{"compound": "tetragonal Al₃Cu₂Ag₂", "space_group": "I4mm, #107", "system": "+0.5% biaxial strain in the (001) plane", "method": "r²SCAN", "calculated energy band gap [eV]": 0.00}